{"compound": "NiCoMnTe3", "space_group": "P21/m", "method": "r2SCAN+rVV10", "mean Ni Bader volume [Å3]": 12.5, "mean Co Bader volume [Å3]": 13.5, "mean Mn Bader volume [Å3]": 12.1, "mean Te Bader volume [Å3]": 32.3}
{"compound": "Ba2Zn5Ga3", "space_group": "P-4m2, tetragonal", "method": "DFT (r2SCAN)", "mean Ba Bader volume [Å3]": 26.3, "mean Zn Bader volume [Å3]": 19.9, "mean Ga Bader volume [Å3]": 22.3}
{"compound": "Y2Pd2Al", "space_group": "C2/c, monoclinic", "method": "DFT (r2SCAN)", "mean Y Bader volume [Å3]": 16.5, "mean Pd Bader volume [Å3]": 27.0, "mean Al Bader volume [Å3]": 17.3}
{"compound": "La3SnTe2", "space_group": "Immm, orthorhombic", "method": "r2SCAN+rVV10", "mean La Bader volume [Å3]": 25.0, "mean Sn Bader volume [Å3]": 45.2, "mean Te Bader volume [Å3]": 43.4}
{"compound": "Ca6IrZn2", "space_group": "P21/c, monoclinic", "method": "DFT (r2SCAN)", "mean Ca Bader volume [Å3]": 20.3, "mean Ir Bader volume [Å3]": 48.0, "mean Zn Bader volume [Å3]": 56.4}
{"compound": "RuZn15", "space_group": "P-6m2, hexagonal", "method": "DFT (r2SCAN)", "mean Ru Bader volume [Å3]": 17.9, "mean Zn Bader volume [Å3]": 13.6}
{"compound": "Cs3BiF8", "space_group": "P63mc", "method": "DFT (r2SCAN)", "mean Cs Bader volume [Å3]": 35.2, "mean Bi Bader volume [Å3]": 11.6, "mean F Bader volume [Å3]": 16.5}
{"compound": "Ta3Ni4Si4", "space_group": "Immm, orthorhombic", "method": "DFT (r2SCAN)", "mean Ta Bader volume [Å3]": 13.8, "mean Ni Bader volume [Å3]": 12.1, "mean Si Bader volume [Å3]": 13.4}